Computed values

Compound; Symmetry; Case; Method; Remark; Result
W5Ag; Cmmm; (100) surface, 9.1 Å film; GGA-PBEsol; -; surface formation energy 2.81 J/m²
perovskite gadolinium nickelate (100); No. 62; 5.5 Å thick film; HSE; doubtful: it includes the strain energy of another functional's geometry; surface formation energy 1.07 J/m²
monoclinic Cu2HgSnSe3S; No. 8; -; LAK; doubtful: so small a gap may close between the k-points; calculated band gap 0.06 eV
zinc molybdenum oxide (ZnMoO4); -; sheet; r²SCAN; -; "cell length a 4.752 Å; lattice constant b 4.820 Å; thickness between the outermost atoms 4.433 Å"
orthorhombic Nb5Al (010); No. 65; 20.4 Å thick film; HSEsol; -; calculated band gap 0.00 eV
orthorhombic Sr3SeTe2; No. 71; -; GGA-PBEsol; -; "directionally averaged hole effective mass (harmonic mean) 0.365 m₀; Hill shear modulus 23.83 GPa; Hill-averaged Young's modulus 59.32 GPa; Poisson's ratio νH in the Hill approximation 0.244; longitudinal sound velocity vl (polycrystalline) 3.806 km/s"
monoclinic W2S3Te; No. 10; -; r2SCAN+D3(BJ); -; volume 19.8 Å³ per atom
cubic TaMn4Rh; No. 216; Cr replacing Mn, 1 out of 16; r²SCAN; -; "cell length a 6.642 Å; average nearest-neighbor distance at the 6-coordinate dopant site 2.344 Å; volume change per atom 0.318 %"